α-quartz silicon dioxide, Fe hopping between interstitial positions, path: the lowest for long-range travel along one line, charge +2 / DD-r2SCAN (remark: not checked against measurements) / migration barrier Em 0.11 eV / migration volume (positive if pressure raises the barrier) -0.1 Å³